First-principles data

When Au on the Ga site (Au_{Ga}) in GaAs (charge +1, spin 3/2, about C3v symmetry, nucleus: As with 3 Ga at 2.46 to 2.47 Å and 1 Au at 2.53 Å, 2.53 Å from the atom with the most spin) is calculated with PBEsol on HSE06 geometries (remark: the ground state is unsure; not a gapped ground state in this method), the Voronoi atomic spin population ρ is 0.279 electrons. We ran r²SCAN on HSE06 geometries on a defect pair of Be on the Si site and Ti on the Si site (Be_{Si}–Ti_{Si}) in 4H-SiC (4H polytype, charge -1, spin 1/2, on the hexagonal site of Si and the quasi-cubic site of Si, about C1 symmetry, nucleus: Ti with 4 C at 1.95 to 2.06 Å, part of the defect, 4.42 Å from the atom with the most spin) and found that its Voronoi atomic spin population ρ is 0.016 electrons. We ran DD-PBE0 on HSE06 geometries on C on O's site next to Ta on Zr's site in monoclinic ZrO2 in P21/c (charge 0, spin 1/2, on the O site with 4 Zr at a mean 2.21 Å, about C1 symmetry, nucleus: Ta with 6 O at 1.95 to 2.28 Å and 1 C at 2.04 Å, part of the defect, 2.04 Å from the atom with the most spin) (remark: this charge is never the stable one) and found that its Voronoi atomic spin population ρ is -0.008 electrons. When La on Hf's site next to Zr on Hf's site in monoclinic HfO2 in P21/c (charge 0, spin 1/2, about C1 symmetry, nucleus: Hf with 7 O at 2.02 to 2.46 Å, 2.04 Å from the atom with the most spin) is calculated with DD-PBE0 on HSE06 geometries, the Voronoi atomic spin population ρ is -0.014 electrons. We ran PBEsol on HSE06 geometries on Os on the Si site (Os_{Si}) in low quartz (SiO2) (charge -1, spin 3/2, about C2 symmetry, nucleus: Si with 4 O at 1.60 to 1.63 Å, 3.01 Å from the atom with the most spin, mean of 2 alike) and found that its Voronoi atomic spin population ρ is 0.008 electrons. We ran DD-PBE0 on HSE06 geometries on a defect pair of Te on a lattice site and Zn on a lattice site (Te_{Si}–Zn_{Si}) in Si (charge +1, spin 1/2, about Cs symmetry, nucleus: Si with 3 Si at 2.32 to 2.36 Å and 1 Zn at 2.39 Å, with the most spin, mean of 2 alike) (remark: probably depends on the cell's size) and found that its Voronoi atomic spin population ρ is 0.113 electrons. We ran DD-PBE0 on HSE06 geometries on a defect pair of Bi on a lattice site and a monovacancy (Bi_{Ge}–V_{Ge}) in Ge (at the measured lattice, charge 0, spin 1/2, about Cs symmetry, nucleus: Ge with 4 Ge at 2.44 to 2.46 Å, 4.18 Å from the atom with the most spin, mean of 2 alike) (remark: probably depends on the cell's size; sensitive to the k-mesh) and found that its Voronoi atomic spin population ρ is 0.017 electrons. When a defect pair of Si on the La site and the O vacancy (Si_{La}–V_{O}) in hexagonal La2O3 in P-3m1, No. 164 (charge +2, spin 1/2, on the O site with 6 La at a mean 2.73 Å, about Cs symmetry, nucleus: Si with 4 O at 1.65 to 1.68 Å, part of the defect, 6.0 Å from the atom with the most spin) is calculated with HSE06 hybrid DFT, the Voronoi atomic spin population ρ is 0.001 electrons. When Sc on Ga's site next to a vacancy of N in wurtzite GaN in P63mc (charge -1, spin 1, about Cs symmetry, nucleus: Sc with 3 N at 2.11 to 2.13 Å, part of the defect and with the most spin) is calculated with HSE06 hybrid DFT (remark: the ground state is unsure), the Voronoi atomic spin population ρ is 0.482 electrons, the net s-electron spin within the atom's projector augmented-wave sphere is 0.006 electrons, the local p-channel spin population (PAW-sphere projection) is 0.048 electrons and the integrated d spin density inside the atomic PAW sphere is 0.305 electrons. We ran PBEsol on HSE06 geometries on Ni on the Al site (Ni_{Al}) in AlN (charge -1, spin 1, about Cs symmetry, nucleus: Ni with 4 N at 2.01 to 2.03 Å, part of the defect and with the most spin) and found that its Voronoi atomic spin population ρ is 1.443 electrons. When Ca on the Sn site (Ca_{Sn}) in rutile SnO2 in P4_2/mnm, No. 136 (charge 0, spin 1, about C2v symmetry, nucleus: Sn with 6 O at 2.00 to 2.09 Å, 3.67 Å from the atom with the most spin, mean of 4 alike) is calculated with r²SCAN on HSE06 geometries, the Voronoi atomic spin population ρ is -0.001 electrons.